Calculated properties

* barium hafnium tin oxide (Ba3HfSn2O9) (space group P-3m1, No. 164), (10-10) surface, terminated by a half layer of O, with BaSnO, 2 O and BaHfO beneath: r2SCAN meta-GGA tensile surface stress τ averaged over in-plane directions 0.1 N/m
* praseodymium rhodium silicide (PrRhSi2) (space group Cmcm, No. 63), (001) surface, PrRhSi2-terminated, with PrRhSi2 beneath: r2SCAN meta-GGA tensile surface stress τ averaged over in-plane directions 2.1 N/m
* calcium zinc arsenide (CaZn2As2) (space group P-3m1, No. 164), (10-11) surface, Zn-terminated, with As beneath: r2SCAN meta-GGA tensile surface stress τ averaged over in-plane directions 0.5 N/m
* chalcopyrite copper gallium diselenide, (102) surface, CuGaSe2-terminated, with CuGaSe2 beneath: r2SCAN meta-GGA tensile surface stress τ averaged over in-plane directions 0.4 N/m
* CH3NH3AsO2·H2O (space group P21, No. 4), (101) surface, terminated by 2 H, with O beneath: r2SCAN+rVV10 tensile surface stress τ averaged over in-plane directions 0.1 N/m
* SnTe (space group Pnma), (001) surface, ending in Sn over Te: r2SCAN+rVV10 tensile surface stress τ averaged over in-plane directions 0.6 N/m
* Fe5Al8 (space group I-43m), (100) surface, ending in half a plane of Fe over 2 Al: r2SCAN meta-GGA tensile surface stress τ averaged over in-plane directions 1.8 N/m
* ErCd3 (space group Cmcm), (010) surface, ending in Cd over Er: r2SCAN meta-GGA tensile surface stress τ averaged over in-plane directions 0.6 N/m
* PrRh3C (space group Pm-3m), (110) surface, ending in half a plane of Rh over PrRhC: r2SCAN meta-GGA tensile surface stress τ averaged over in-plane directions 2.0 N/m
* oxyvanite (trivanadium pentoxide), (10-1) surface, terminated by a half layer of O, with O and V beneath: r2SCAN meta-GGA tensile surface stress τ averaged over in-plane directions -0.5 N/m
* zirconium titanium telluride (Zr2TiTe6) (space group C2/m, No. 12), (40-1) surface, Te-terminated, with Te, Zr, Te and Ti beneath: r2SCAN+rVV10 tensile surface stress τ averaged over in-plane directions 0.1 N/m
* La5Bi3 intermetallic (space group P63/mcm, No. 193), (0001) surface, terminated by a half layer of La, with La3Bi3 beneath: r2SCAN+rVV10 tensile surface stress τ averaged over in-plane directions 0.9 N/m
* scandium oxide (Sc6O) (space group P-31m, No. 162), (10-10) surface, terminated by 2 Sc, with Sc2O beneath: r2SCAN meta-GGA tensile surface stress τ averaged over in-plane directions 1.7 N/m
* samarium chromium sulfide (SmCrS3) (space group Pnma, No. 62), (100) surface, S-terminated, with Sm beneath: r2SCAN meta-GGA (remark: 4f levels left out) tensile surface stress τ averaged over in-plane directions 1.2 N/m
* α-SnF2 (space group C2/c), (10-1) surface, ending in F over F: r2SCAN meta-GGA tensile surface stress τ averaged over in-plane directions 0.4 N/m
* CaIrSn2 intermetallic (space group Cmcm, No. 63), (010) surface, Ca-terminated, with 2 Sn beneath: r2SCAN meta-GGA tensile surface stress τ averaged over in-plane directions 0.7 N/m